HfMoN4Zr2 in No. 156 / PBEsol+DMFT / largest lasting moment of a d shell in the paramagnet: 0.190 μB / largest instantaneous moment of a d shell: 1.691 μB / mass enhancement of the quasiparticles: 1.077
Ba2CrTaSO5 in I4mm / PBEsol+DMFT (remark: not the ground state) / largest lasting moment of a d shell in the paramagnet: 2.963 μB / largest instantaneous moment of a d shell: 3.118 μB
N4NbV3 in No. 25 / PBEsol+DMFT / largest lasting moment of a d shell in the paramagnet: 0.087 μB / largest instantaneous moment of a d shell: 1.667 μB / mass enhancement of the quasiparticles: 1.213
TiCoSb (titanium cobalt antimonide) in No. 129 / PBEsol+DMFT / largest lasting moment of a d shell in the paramagnet: 0.263 μB / largest instantaneous moment of a d shell: 1.657 μB / mass enhancement of the quasiparticles: 1.540
Mn2O4V in No. 12, on the lattice of Zn2VO4 / PBEsol+DMFT / largest lasting moment of a d shell in the paramagnet: 4.728 μB / largest instantaneous moment of a d shell: 4.756 μB
half-Heusler GePtTi, +1% uniaxial strain along [111] / PBEsol+DMFT / largest lasting moment of a d shell in the paramagnet: 0.024 μB / largest instantaneous moment of a d shell: 1.573 μB
Ni2SnTa in No. 225 / PBEsol+DMFT / largest lasting moment of a d shell in the paramagnet: 0.022 μB / largest instantaneous moment of a d shell: 0.978 μB / mass enhancement of the quasiparticles: 1.122
AlBr6Rh in No. 5, on the lattice of RhAlCl6 / PBEsol+DMFT / largest lasting moment of a d shell in the paramagnet: 0.000 μB / largest instantaneous moment of a d shell: 1.120 μB
IrPdZnGa in F-43m / PBEsol+DMFT / largest lasting moment of a d shell in the paramagnet: 0.021 μB / largest instantaneous moment of a d shell: 0.681 μB / mass enhancement of the quasiparticles: 1.008
Ga2MnO3S in No. 1 / PBEsol+DMFT (remark: not the ground state) / largest lasting moment of a d shell in the paramagnet: 4.834 μB / largest instantaneous moment of a d shell: 4.851 μB
epsilon-Ti2N in P42/mnm / PBEsol+DMFT / largest lasting moment of a d shell in the paramagnet: 0.082 μB / largest instantaneous moment of a d shell: 1.561 μB / mass enhancement of the quasiparticles: 1.185
Cu3Ni in No. 221 / PBEsol+DMFT / largest lasting moment of a d shell in the paramagnet: 0.155 μB / largest instantaneous moment of a d shell: 0.954 μB / mass enhancement of the quasiparticles: 1.300